crystal & symmetry & case & method & remark & E$_f$ [eV/atom] & measured \\
\hline
Ni3Ag2CuSn2 & Pm & - & HSE06 & doubtful: it includes the strain energy of another functional's geometry & 0.01 & - \\
Ag3In2 & C2/m & - & r2SCAN & - & 0.03 & - \\
Cd$_2$AlIn$_3$Se$_8$ & R$\bar{3}$m, #166 & - & BEEF-vdW & doubtful: it includes the strain energy of another functional's geometry & -0.56 & - \\
RbCuAlF$_6$ & P312, #149 & - & PBEsol & - & -2.69 & - \\
Zr$_4$Li & C2/m, #12 & - & PET-OMat-S (machine-learned potential) & - & 0.12 & - \\
VSiO$_2$ & R$\bar{3}$m, #166 & - & mBEEF & doubtful: it includes the strain energy of another functional's geometry & -1.76 & - \\
Pt$_5$Zn & P4/mmm, #123 & - & AM05 & doubtful: it includes the strain energy of another functional's geometry & -0.18 & - \\
Mg$_2$Cd$_2$ZnS$_5$ & P1, #1 & P1 order with 55% unlike pairs & r2SCAN & - & -1.17 & - \\
RuPd$_3$Ge$_2$Si$_2$ & P4mm, #99 & - & PET-OMat-S (machine-learned potential) & - & -0.41 & - \\
BaIrBi$_2$ & Cmcm, #63 & - & PBEsol & - & -0.43 & - \\
Zr$_4$TiTaN$_6$ & Amm2, #38 & - & PBEsol & - & -1.78 & - \\
NiAu4 & I4/mmm & - & HSE06 & doubtful: it includes the strain energy of another functional's geometry & 0.08 & - \\
MoV$_2$C & Cmcm, #63 & - & PET-OMat-S (machine-learned potential) & - & -0.30 & - \\
LuTaO$_4$ & Cmc2$_1$, #36 & - & r2SCAN & - & -3.45 & - \\
Hf2ZnAl & Pmmm & - & LDA & - & -0.29 & - \\
Cs2NaBi & P63/mmc & - & r2SCAN+D4 & - & -0.50 & - \\
YPd & Pnma, #62 & - & PET-OMat-S (machine-learned potential) & - & -0.92 & YPd (phase not stated): formation enthalpy -190 kJ/mol (298 K, high temperature calorimetry) \\
UNi4Al & F-43m & - & MACE-MPA-0 (machine-learned potential) & - & -0.33 & - \\
Ga$_6$InN$_2$As$_5$ & Cm, #8 & - & PBEsol & - & -0.16 & - \\
Sr$_2$CoIn$_2$O$_6$ & C2/m, #12 & - & r2SCAN & - & -1.83 & - \\
YC$_2$ & C2/m, #12 & - & RPA@r2SCAN & doubtful: it includes the strain energy of another functional's geometry & -0.36 & YC2 (I4/mmm): formation enthalpy -26 kcal/mol (298.15 K) \\
FePd & Pm$\bar{3}$m, #221 & - & vdW-DF-cx & not the ground state & 0.11 & - \\
MnFe$_3$Al$_4$ & P4/mmm, #123 & - & LDA & - & -0.37 & - \\
Fe4Pt3Mn & C2/m & - & PBEsol & - & -0.07 & - \\